{"formula": "InAuPdSn", "sg": "P3m1", "case": "(11-20) facet, 4.2 Å film", "xc": "PBE", "remark": "doubtful", "electronic DOS in a window of about ±0.2 eV centered on the Fermi energy [states/eV per atom]": 0.436}
{"formula": "ZrTa2C3", "sg": "I4/mmm", "xc": "PBEsol", "lattice parameter a [Å]": 3.190, "c lattice constant [Å]": 13.52, "D_calc [g cm⁻³]": 11.81, "average distance from each atom to its closest neighbor [Å]": 2.229, "shortest nearest-neighbor distance [Å]": 2.217}